Simulation summary

cubic Co21B6Ge2 (Fm-3m, #225), Pt at the Co position (next to 12 Co), substituted fraction x = 1/21 by DFT (r2SCAN) => density of states within about 0.4 eV of the Fermi level 0.854 states/eV per atom, spin polarisation near the Fermi level -48.01 %, net spin moment of the cell 22.71 μB, largest spin moment on one atom 1.500 μB
PdAuAg, (100) film, about 9 Å thick (on the ordered crystal's own axes), with Cu for the outermost Ag by hybrid DFT (HSE06) => calculated band gap 0.0 eV
Ag3Sn (I4/mmm), neutral Ag vacancy (site 1 of 2), 32-atom cell by DFT-PBEsol => density of states within about 0.4 eV of the Fermi level 0.275 states/eV per atom
monoclinic FrSeO2F (P21/m, #11) by DFT-PBEsol => formation energy -1.6 eV/atom
tetragonal Zr2TaGe2 (P4/mbm, #127), (100) surface plane, 10.4 Å thick film by r2SCAN+SOC => work function 3.8 eV
D023 MgAg3, (100) surface plane, 6.1 Å thick film by DFT (r2SCAN) => density of states within about 0.2 eV of the Fermi level 0.327 states/eV per atom
Ru2Co3 (C2/m), (100) surface, 3.6 Å film by DFT (LDA) (remark: doubtful: it includes the strain energy of another functional's geometry) => surface energy 3.5 J/m2
Ca2In2Bi3, (001) surface slab, t_film ≈ 10 Å, surface ∥ parent {0001}_hex, Cd replacing the outermost In by DFT-PBEsol => mean distance to the nearest neighbour 3.038 Å, height between the outermost atoms 7.624 Å, distance from a replaced site to the nearest atom of the rest of the film 2.912 Å